Calculated properties

Zr3Pd2Si3 [Cmcm], on the lattice of Zr3Co2Si3
functional: GGA-PBEsol
density of states N(E) averaged over approximately EF ± 0.4 eV: 0.412 states/eV per atom

MoLaO4 [No. 15]
functional: GGA-PBEsol
density of states N(E) averaged over approximately EF ± 0.4 eV: 0.361 states/eV per atom
spin polarization around the Fermi energy: 62.73 %
maximum local spin moment: 0.726 μB

TaNbAl6 [Cmmm]
functional: GGA-PBEsol
density of states N(E) averaged over approximately EF ± 0.4 eV: 0.173 states/eV per atom
isotropic shear modulus μ (Hill approximation): 110.7 GPa
isotropic Young's modulus in the Voigt–Reuss–Hill (VRH) scheme: 261.5 GPa
polycrystalline Poisson's ratio ν (Hill average): 0.181
longitudinal wave velocity of the polycrystalline aggregate: 7.004 km/s
aggregate shear-wave velocity VS: 4.372 km/s

Pb6Se5 [C2/m]
functional: GGA-PBEsol
density of states N(E) averaged over approximately EF ± 0.4 eV: 0.236 states/eV per atom

ZrMoSi2C4 [P3m1], P3m1 order with 10% unlike pairs
functional: GGA-PBEsol
remark: doubtful: the average over energy may be far from the value at the Fermi level itself, and can even change the other way
density of states N(E) averaged over approximately EF ± 0.4 eV: 0.282 states/eV per atom

Ga2CoFe5 [No. 55]
functional: LAK
density of states N(E) averaged over approximately EF ± 0.4 eV: 0.403 states/eV per atom
spin polarization around the Fermi energy: -24.92 %
maximum local spin moment: 2.823 μB

FeLuNO [No. 123], ++−− spin pattern
functional: GGA-PBEsol
density of states N(E) averaged over approximately EF ± 0.4 eV: 0.581 states/eV per atom
maximum local spin moment: 3.176 μB
relative energy ΔE (FM start = 0): -23.67 meV per Fe atom

VBaAs2O8 [No. 12]
functional: AM05
density of states N(E) averaged over approximately EF ± 0.4 eV: 0.237 states/eV per atom
spin polarization around the Fermi energy: 97.24 %
maximum local spin moment: 0.949 μB

CoIr2 [No. 12]
functional: GGA-PBEsol
density of states N(E) averaged over approximately EF ± 0.4 eV: 1.236 states/eV per atom
spin polarization around the Fermi energy: -3.31 %
maximum local spin moment: 1.396 μB

Ba5Ga5Sn [P-6m2], +2.4% biaxial strain in the (0001) plane
functional: r2SCAN meta-GGA
density of states N(E) averaged over approximately EF ± 0.4 eV: 0.349 states/eV per atom
strain energy Es: 7.291 meV per atom
mean biaxial stress (tension positive): 1.303 GPa

NiCoPt6Fe4 [No. 123], under 2 GPa
functional: GGA-PBEsol
density of states N(E) averaged over approximately EF ± 0.4 eV: 1.025 states/eV per atom
spin polarization around the Fermi energy: -30.57 %
maximum local spin moment: 2.869 μB

SnVTa2Se8 [No. 156], -3% [11-20] uniaxial strain, lateral dimensions fixed
functional: DFT-LDA
density of states N(E) averaged over approximately EF ± 0.4 eV: 0.531 states/eV per atom
spin polarization around the Fermi energy: 16.50 %
maximum local spin moment: 0.935 μB

RhNb [No. 51]
functional: r2SCAN meta-GGA
density of states N(E) averaged over approximately EF ± 0.4 eV: 0.860 states/eV per atom
isotropic shear modulus μ (Hill approximation): 71.29 GPa
isotropic Young's modulus in the Voigt–Reuss–Hill (VRH) scheme: 194.2 GPa
polycrystalline Poisson's ratio ν (Hill average): 0.362
longitudinal wave velocity of the polycrystalline aggregate: 5.627 km/s
aggregate shear-wave velocity VS: 2.619 km/s

SnNi2Sr2Si3 [No. 8], +1.5% [100] uniaxial strain, lateral dimensions fixed
functional: GGA-PBEsol
density of states N(E) averaged over approximately EF ± 0.4 eV: 0.459 states/eV per atom
strain energy Es: 1.607 meV per atom
applied uniaxial stress (σ > 0 for tension): 1.724 GPa

NbCo2 [P63/mmc], -0.5% uniaxial strain along [0001]
functional: HSE06 hybrid DFT
density of states N(E) averaged over approximately EF ± 0.4 eV: 0.444 states/eV per atom
spin polarization around the Fermi energy: 7.98 %
maximum local spin moment: 2.197 μB

Al3VC2P2 [P-3m1]
functional: HSEsol
density of states N(E) averaged over approximately EF ± 0.4 eV: 0.264 states/eV per atom